Computed values

Crystal & Space group & Case & Method & Remark & Result & experiment \\
\hline
Ge1 S1 Se1 Sn1 & #11 & - & rev-vdW-DF2 & - & lowest zone-center optical phonon frequency (negative if imaginary) 30.76 cm⁻¹ & - \\
Pt1 Se1 Te1 & #156 & - & PET-MAD-S 1.6 (machine-learned potential) & - & V/N 24.2 Å³ per atom & - \\
(111)-oriented Cl6 Cs2 Te1 surface & #225 & film thickness 5.8 Å & PBE & - & ionisation energy 5.91 eV & - \\
In2 S1 Se1 & #156 & two-dimensional (2D) nanosheet, layer count 1 & PBE+D3(BJ) & doubtful & ionisation energy 6.29 eV & - \\
Hf1 S2 Se2 Ti1 & #8 & two-dimensional (2D) nanosheet, layer count 1 & PBE+D3(BJ) & - & cleaving energy 0.46 J/m^2 & - \\
InGaS2 & R3m & sheet, 1 layer & r2SCAN+D3(BJ) & doubtful & ionisation energy 6.48 eV & - \\
CoRu & Cmcm & - & PBEsol & - & density of states within about 0.2 eV of the Fermi energy 1.263 states/eV per atom; mean Fermi velocity ⟨vF⟩ 2.572 10⁵ m/s & - \\
Co1 Cu1 Ni1 & #156 & - & SevenNet-0 (machine-learned potential) & - & modulus of rigidity (Hill average) 49.71 GPa; E_VRH 135.8 GPa; elastic tensor component C11 268.8 GPa; elastic tensor component C12 146.5 GPa; elastic tensor component C13 106.8 GPa; elastic tensor component C33 270.9 GPa & - \\
C5 Hf4 W1 & #166 & - & PBEsol & - & lattice parameter along the a axis 3.214 Å; c 39.41 Å & - \\
Mg1 S8 Y4 Zn1 & #216 & - & PBEsol & - & optical birefringence (extraordinary minus ordinary) 0.000 & - \\
Ba1 In3 Na1 P4 & #215 & - & PBE & - & calculated Eg 0.00 eV & - \\
TiSiC2 & P3m1 & Nb substituting for Ti (site 2 of 3), 1 in 12 & PBEsol & doubtful & net spin magnetization integrated over the cell 0.996 Bohr magnetons & - \\
Al1 Ga2 N5 Y2 & #8 & - & PBE & doubtful: it includes the strain energy of another functional's geometry & heat of formation -0.97 eV atom⁻¹ & - \\
Al1 F3 & #221 & neutral Al-site vacancy (V_Al), 32-atom simulation cell, Al-rich chemical potentials & PET-OMat-S (machine-learned potential) & - & E_f 17.32 eV & - \\
Ge1 O6 Sn1 Zn2 & #146 & - & HSE06@PBE & - & calculated maximum bandgap in the neighbourhood of the Fermi energy 3.245 eV; calculated energy separation between the highest filled and lowest empty states 3.245 eV & - \\
(110)-oriented cubic CdS surface & #216 & film thickness 8.4 Å & PBE & - & ⟨dNN⟩ 2.499 Å; slab thickness between the outermost nuclei 6.606 Å; smallest interatomic separation 2.482 Å & - \\
Al1 N6 Sc5 & #12 & Hf atom occupying a Sc lattice site (Hf_Sc) (site 1 of 3), 1-in-10 replacement & PET-MAD-S 1.6 (machine-learned potential) & - & ΔE_sub -0.07 eV & - \\
O2 Si1 & - & (10-10) surface slab, thickness ~7 Å, Se replacing the outermost O atoms & PBEsol & - & electron affinity χ 4.70 eV & - \\
Sb1 Sc1 Se1 Te2 & #160 & two-dimensional (2D) nanosheet, layer count 1 & LDA & doubtful & ionisation energy 5.29 eV & - \\
TiSe & Pnma & (100) surface, 6.4 Å film & PBEsol & - & surface energy 1.37 J/m^2 & - \\
Te1 Zn1 & - & - & HSE06 & - & calculated Eg 2.00 eV & band gap 2.25 eV (cubic, 300 K) \\
Al2 Ga4 N1 P5 & #5 & - & PBEsol & - & hardness (Vickers, empirical estimate) 8.307 GPa; longitudinal sound velocity vl (polycrystalline) 6.683 km s⁻¹; isotropic aggregate VS 3.808 km s⁻¹; elastic-constant Debye temperature TD 478.1 K & - \\
Hg2ZnTe3 & C2 & neutral Zn-on-Te antisite (2-fold site), 24-atom cell & PBE & - & calculated maximum bandgap in the neighbourhood of the Fermi energy 0.493 eV; calculated energy separation between the highest filled and lowest empty states 0.493 eV & - \\
GaAl3N4 & P3m1 & neutral Al vacancy (site 1 of 3), under +3% of biaxial strain in the (0001) plane, 32-atom cell, from the pure elements & PBEsol & - & E_f 8.86 eV & - \\
HfSSe & P3m1 & sheet, 2 layers & r2SCAN+rVV10 & doubtful & ionisation energy 6.17 eV & - \\
(010)-oriented B1 S3 Tl1 surface & #14 & film thickness 5.9 Å & r2SCAN & - & electron affinity χ 2.42 eV & - \\
(010)-oriented Mg1 O4 Zn3 surface & #38 & film thickness 4.0 Å & PBE & - & work function 5.59 eV & - \\
Co2 Fe1 & #63 & - & r2SCAN & - & magnetic moment per atom 2.06 μB/atom & - \\
(11-20)-oriented As2 Ga1 In1 surface & #156 & film thickness 4.2 Å & PBE & - & surface energy 0.33 J/m^2 & - \\
Br5 K2 Na3 & #139 & Cs atom occupying a K lattice site (Cs_K), 1-in-10 replacement & PBE & doubtful: it includes the strain energy of another functional's geometry & ΔE_sub 0.31 eV & - \\
(100)-oriented epsilon-Au₃In surface & - & film thickness 4.7 Å & PBEsol & - & ⟨dNN⟩ 2.904 Å; slab thickness between the outermost nuclei 2.492 Å; smallest interatomic separation 2.866 Å & - \\
Ga1 In3 Se2 Te2 & #8 & two-dimensional (2D) nanosheet, layer count 1 & PBE+D3(BJ) & - & ⟨dNN⟩ 2.655 Å; thickness between the outermost atoms 5.715 Å; lattice parameter along the a axis 4.107 Å; b 7.095 Å & - \\